Calculated properties

r2SCANh gives Ca₂Fe₇O₁₁ (space group No. 12) a volume of 10 Å³/atom.